{"formula": "Co3PtPd", "sg": "R3m", "case": "spins ferromagnetic", "xc": "DFT (r2SCAN)", "volume per atom [Å³ per atom]": 12.8}